Computed values

| formula | space group | case | method | γ_surf [J/m^2] |
|---|---|---|---|---|
| WMgSrBaO6 | F-43m | (210) facet | r²SCAN | 1.26 |
| BaMn(PO4)F2 | P21/c | (12-1) surface | r²SCAN+U | 0.77 |
| Be5Pt | F-43m | (111) facet | r²SCAN | 2.24 |
| Hf2TiN2 | R-3m | (01-18) surface | r²SCAN | 2.02 |
| Sr2SbCl | R-3m | (10-17) facet | r²SCAN | 0.35 |
| Ag2ZnGeTe4 | I-42m | (101) surface | r²SCAN | 0.25 |
| AgCdAlTe3 | Cm | (010) surface | r²SCAN | 0.26 |
| Nb3Ge2 | P4/mbm | (100) facet | r²SCAN | 1.91 |